## ilmenite-type CaSnO3
HSE06 hybrid DFT results
theoretical minimum direct energy gap: 5.029 eV